DFT results

1. NaSeO4 (P-1): MACE-MPA-0 (machine-learned potential) heat of formation -1.1 eV per atom
2. Al2OsB2 (P4/mbm): HSE06 hybrid DFT heat of formation -0.3 eV per atom